DFT results

At the DFT (PBEsol) level, TiNbCo2Cu [P42/mnm] shows an electronic DOS in a window of about ±0.4 eV centered on the Fermi energy of 0.874 states/eV per atom, a Voigt–Reuss–Hill shear modulus of 57.44 GPa, a Young's modulus (Voigt–Reuss–Hill average) of 156.8 GPa, a highest Gamma-point phonon wavenumber of the calculated cell of 310.3 cm⁻¹, a ΔE vs. Pmc21 order of 0.049 meV per atom and a Poisson's ratio (Hill) of 0.364. According to r2SCAN+D3(BJ)+SOC, C10H4Bi2S2 [No. 14] (ε_biax = +2% in the (001) plane, all other strains zero) has an electronic DOS in a window of about ±0.4 eV centered on the Fermi energy of 0.098 states/eV per atom. At the DFT-LDA level, Ti2VSi3C6 [No. 156] (under uniaxial strain of -1% in the [11-20] direction) shows an electronic DOS in a window of about ±0.4 eV centered on the Fermi energy of 0.306 states/eV per atom. At the mBEEF level, chromium telluride (CrTe2) [No. 12] (parallel spin alignment) shows an electronic DOS in a window of about ±0.4 eV centered on the Fermi energy of 0.474 states/eV per atom, a spin polarization around the Fermi energy of 28.96 % and a maximum local spin moment of 3.131 μB. According to EV93, platinum cobalt silicide (Pt6Co5Si) [No. 65] has an electronic DOS in a window of about ±0.4 eV centered on the Fermi energy of 0.982 states/eV per atom, a spin polarization around the Fermi energy of -66.47 % and a maximum local spin moment of 2.037 μB. According to N12, Mo3ZrSe2Te6 [No. 156] (lattice parameters set to TiMo3Se2Te6 values) has an electronic DOS in a window of about ±0.4 eV centered on the Fermi energy of 0.322 states/eV per atom. According to r2SCAN+rVV10, FeSi4O4 [Cmmm] has an electronic DOS in a window of about ±0.4 eV centered on the Fermi energy of 0.171 states/eV per atom, a spin polarization around the Fermi energy of -11.19 % and a maximum local spin moment of 2.308 μB. At the hybrid DFT (HSE06) level, niobium palladium silicide (NbPdSi) [No. 62] ((001) biaxial strain, ε = +2%) shows an electronic DOS in a window of about ±0.4 eV centered on the Fermi energy of 0.409 states/eV per atom, an energy relative to the unstrained structure of 11.62 meV per atom and an average in-plane stress (tensile positive) of 6.323 GPa. According to DFT (PBEsol), RuCoSi4 [R-3m] (at 10 GPa) has an electronic DOS in a window of about ±0.4 eV centered on the Fermi energy of 0.373 states/eV per atom. According to DFT-LDA, GaAl5As5Se [No. 1] (lattice parameters set to ScAl5As5Se values) has an electronic DOS in a window of about ±0.4 eV centered on the Fermi energy of 0.350 states/eV per atom. At the DFT (PBEsol) level, Mn4Co8SnPb3 [Pm-3m] (+0.8% uniaxial strain along [001]) shows an electronic DOS in a window of about ±0.4 eV centered on the Fermi energy of 0.513 states/eV per atom, a spin polarization around the Fermi energy of 32.36 %, a maximum local spin moment of 3.309 μB, an energy relative to the unstrained structure of 0.334 meV per atom and a uniaxial tensile stress (negative in compression) of 1.022 GPa. According to r2SCAN+SOC, niobium oxide (NbO) [No. 119] has an electronic DOS in a window of about ±0.4 eV centered on the Fermi energy of 0.623 states/eV per atom. According to hybrid DFT (HSE06), Hf2Mn2CSi2 [No. 139] (alternating spin-up and spin-down (001) planes) has an electronic DOS in a window of about ±0.4 eV centered on the Fermi energy of 0.332 states/eV per atom and a maximum local spin moment of 1.582 μB. According to DFT (PBEsol), barium tantalum titanium oxide (Ba3TaTi2O9) [No. 164] has an electronic DOS in a window of about ±0.4 eV centered on the Fermi energy of 0.210 states/eV per atom. At the r2SCAN+SOC level, Ir3Rh3Pt2Al8 intermetallic [No. 42] (Fmm2 site ordering, fraction of unlike pairs = 57%) shows an electronic DOS in a window of about ±0.4 eV centered on the Fermi energy of 0.261 states/eV per atom. At the rSCAN level, zirconium vanadium nitride (ZrVN2) [No. 156] ((0001) biaxial strain, ε = +2%) shows an electronic DOS in a window of about ±0.4 eV centered on the Fermi energy of 0.594 states/eV per atom.